Calculated properties

formula  symmetry  method  remark  directionally averaged hole effective mass (harmonic mean) [m_e]
AlB2N3  Fmm2  vdW-DF-cx  doubtful  1.054